SrB$_{2}$O$_{3}$F$_{2}$ (space group P6$_{3}$cm)
functional: r2SCAN
calculated minimum direct energy gap: 8.10 eV

SmPd2As2 (space group I4/mmm, no. 139)
functional: r2SCAN
ΔH$_{f}$: -0.91 eV per atom

CoNi$_{2}$Be$_{7}$ (space group P4/mmm)
functional: r2SCAN
calculated E$_{g}$: 0.00 eV

Zr$_{3}$AlN (space group Cmcm)
functional: HSE06
calculated E$_{g}$: 0.00 eV

NaInTe2 (space group I4/mcm)
functional: HSE06
calculated minimum direct energy gap: 1.53 eV

CrSnOsO$_{6}$ (space group P4$_{2}$nm)
functional: r2SCAN
largest site-resolved magnetic moment: 2.31 μ_B
μ$_{0M}$: 0.00 T
ferromagnetic stabilization energy relative to the lowest competing magnetic order: -51 meV per magnetic atom

Au$_{2}$(Se$_{2}$O$_{5}$)(SeO$_{3}$)$_{2}$ (space group C2/c)
functional: HSE06
calculated minimum direct energy gap: 3.33 eV
calculated band gap in the presence of spin-orbit coupling: 3.14 eV

KRuO$_{3}$ (space group Pm$\bar{3}$m)
functional: r²SCAN+rVV10
magnetic moment: 0.00 μB/atom